Calculated properties

| compound | system | functional | remark | IR intensity per cell with the field normal to the surface [km/mol] |
|---|---|---|---|---|
| hydroxylated α-cristobalite SiO2(101) (single silanols, 4.9 OH/nm²) | band of the scissor of SiH2 bonded to Cl and O (one mode per cell) at the reacting site after the step O-SiMe3* + SiH2Cl2 → O-SiH2Cl* + SiMe3Cl (earlier: SiMe3(NMe2) binds at O-H and loses NMe2 as HNMe2), 1.6 nm² cell | rev-vdW-DF2 | not checked against measurements; the product may have lower forms | 33 |